DFT results

Crystal; Symmetry; System; Theory; Remark; Result
NbMo2Se4Te2; Cm; -; HSE06+D3(BJ); -; DOS within ~0.2 eV of E_F 0.410 states/eV per atom
Sc3Zr; -; (0001) slab, with a thickness of about 8 Å; DFT-r2SCAN; -; DOS within ~0.2 eV of E_F 1.651 states/eV per atom
ScNi2Ge2(100) slab; I4/mmm; thickness t = 5.8 Å; BEEF-vdW; -; DOS within ~0.2 eV of E_F 0.743 states/eV per atom
Nb6WRh(100) slab; I4/mmm; thickness t = 9.1 Å; DFT-HSE06; -; DOS within ~0.2 eV of E_F 0.754 states/eV per atom
Lu2CAt2; P-3m1; sheet, 1 layer; r2SCAN+SOC; -; DOS within ~0.2 eV of E_F 0.139 states/eV per atom
Rh6Al2B(111) slab; Fm-3m; thickness t = 18.0 Å; DFT-r2SCAN; -; DOS within ~0.2 eV of E_F 0.668 states/eV per atom
Y3RhIn2Al3(10-10) slab; P-62m; thickness t = 6.2 Å; HSE12; doubtful; DOS within ~0.2 eV of E_F 0.571 states/eV per atom
TaMo5(11-20) slab; P-3m1; thickness t = 8.9 Å; DFT-r2SCAN; doubtful; DOS within ~0.2 eV of E_F 0.686 states/eV per atom
SrMgZnGe2; I-4m2; (100) surface, 10.9 Å film; DFT-HSE06; -; DOS within ~0.2 eV of E_F 0.304 states/eV per atom
Cu5Zn2Al; -; (100) film, about 7 Å thick ({110} on the underlying tetragonal axes), with Ga for the outermost Al; DFT-HSE06; doubtful; DOS within ~0.2 eV of E_F 0.292 states/eV per atom
Ta3In; P4/mmm; (110) surface, 9.6 Å film; DFT-PBEsol; -; DOS within ~0.2 eV of E_F 0.833 states/eV per atom
WIr5Al4; P4/mmm; (110) surface, 8.2 Å film; BEEF-vdW; doubtful; DOS within ~0.2 eV of E_F 0.568 states/eV per atom
ordered Ta0.5Nb0.5C; I41/amd; -; vdW-DF; -; DOS within ~0.2 eV of E_F 0.350 states/eV per atom
LaCuGa; P-62m; -; DFT-PBEsol; -; "DOS within ~0.2 eV of E_F 0.534 states/eV per atom; Voigt–Reuss–Hill shear modulus 33.58 GPa; polycrystalline Young's modulus (Hill) 87.81 GPa; C11 102.1 GPa; C12 47.38 GPa; C13 67.94 GPa"
AuGeP2; I-42d; -; optB88-vdW; -; DOS within ~0.2 eV of E_F 0.490 states/eV per atom
Y2CoAl4Ge2; -; (001) film, about 10 Å thick (on the ordered crystal's own axes), with La for the outermost Y; DFT-PBEsol; -; DOS within ~0.2 eV of E_F 0.620 states/eV per atom
CoIn2; I4/mcm; -; DFT-r2SCAN; -; DOS within ~0.2 eV of E_F 0.685 states/eV per atom
MoIr; -; (110) slab, roughly 10 Å in thickness, a {100} face of the cubic parent, outermost iridium substituted with copper; DFT-r2SCAN; -; DOS within ~0.2 eV of E_F 0.822 states/eV per atom
Ca3Mg3In2Ga(10-10) slab; P-62m; thickness t = 20.6 Å; DFT-r2SCAN; doubtful; DOS within ~0.2 eV of E_F 0.541 states/eV per atom
LaC8; P6/mmm; (10-11) surface, 12.7 Å film; DFT (LDA); -; DOS within ~0.2 eV of E_F 0.182 states/eV per atom
Co2AgCu; R-3m; -; DFT-HSE06; -; "DOS within ~0.2 eV of E_F 0.419 states/eV per atom; near-E_F spin polarization -49.54 %; maximum site-projected spin moment 2.146 μ_B"
CaLaNiCu(110) slab; Amm2; thickness t = 4.3 Å; DFT-HSE06; -; DOS within ~0.2 eV of E_F 0.745 states/eV per atom
LaSc5Zn4; P4/mmm; (101) surface, 6.5 Å film; DFT-HSE06; -; DOS within ~0.2 eV of E_F 0.771 states/eV per atom
MoVS3Se; Pm; two-dimensional (2D) nanosheet, 2-layer; HISS; -; DOS within ~0.2 eV of E_F 0.276 states/eV per atom
LaAlGe2; -; (001) slab, with a thickness of about 7 Å, orientation given in the ordered crystal's own axes; vdW-DF-cx; -; DOS within ~0.2 eV of E_F 0.356 states/eV per atom
Ca2ScO3; -; (001) slab, roughly 10 Å in thickness, corresponding to a {110} face of the cubic parent; DFT-PBEsol; -; DOS within ~0.2 eV of E_F 0.326 states/eV per atom
MnAuZn2; I-4m2; (100) surface, 8.0 Å film; HSE12s; -; "DOS within ~0.2 eV of E_F 0.324 states/eV per atom; near-E_F spin polarization -19.12 %; maximum site-projected spin moment 4.673 μ_B"
NbSn2S6; R-3; -; r2SCAN+D3(BJ); -; DOS within ~0.2 eV of E_F 0.253 states/eV per atom
Ag4In5; -; (100) film, about 10 Å thick, with Au for the outermost In; DFT-r2SCAN; doubtful: the cells may differ in a second way, such as a distortion that only some of them made, so their differences needn't come from the stated change; DOS within ~0.2 eV of E_F 0.414 states/eV per atom
TiCu4; I4/m; (100) surface, 11.6 Å film; OFR2; -; DOS within ~0.2 eV of E_F 0.543 states/eV per atom
Pt4Pd5Zn4; -; (110) film, about 14 Å thick (on the ordered crystal's own axes); HISS; -; DOS within ~0.2 eV of E_F 0.360 states/eV per atom
ZrTiAg; -; (100) slab, ca. 9 Å thick, outermost silver exchanged for copper; DFT-PBEsol; -; "DOS within ~0.2 eV of E_F 1.154 states/eV per atom; near-E_F spin polarization 6.37 %; maximum site-projected spin moment 0.831 μ_B"